Calculated properties

monoclinic MgGa2Te2Se2 [C2, No. 5] by r2SCAN+rVV10 => shear modulus G 19 GPa, tensile modulus 49 GPa